First-principles data

Task: estimate the DFT-r2SCAN result for tetragonal Ca2FePt3Ge4 (space group #115).
Answer: single-crystal elastic constant C11 148 GPa, single-crystal elastic constant C12 74.3 GPa, single-crystal elastic constant C13 102 GPa, single-crystal elastic constant C33 157 GPa, single-crystal elastic constant C44 39.1 GPa and single-crystal elastic constant C66 23.3 GPa

Task: estimate the r2SCAN+rVV10 shifted to the HSE06 gap result for rhombohedral Mg4Te3Se (space group #160).
Answer: absorption threshold for vertical transitions at α = 1 μm⁻¹ 3.08 eV, calculated E_onset − E_g 0.24 eV, absorption threshold for vertical transitions at α = 10 μm⁻¹ 4.26 eV, direct absorption coefficient at 589 nm 0.00 per μm and ideal solar cell efficiency for a 0.5 μm thick absorber with direct absorption only 4.5 %

Q: What does DFT-r2SCAN give for tetragonal Ti3InAl2 (space group #123)?
A: The Ti 3d projected DOS at the Fermi level (states/eV per Ti atom) is 1.18, the In 5s projected DOS at the Fermi level (states/eV per In atom) is 0.015, the In 5p projected DOS at the Fermi level (states/eV per In atom) is 0.17 and the Al 3p projected DOS at the Fermi level (states/eV per Al atom) is 0.14.

Q: What does DFT-r2SCAN give for Na2In2SiS6 (space group Cc)?
A: The single-crystal elastic constant C11 is 41.2 GPa, the single-crystal elastic constant C12 is 24.0 GPa, the single-crystal elastic constant C13 is 19.4 GPa, the single-crystal elastic constant C22 is 30.2 GPa, the single-crystal elastic constant C23 is 13.3 GPa and the single-crystal elastic constant C33 is 44.5 GPa.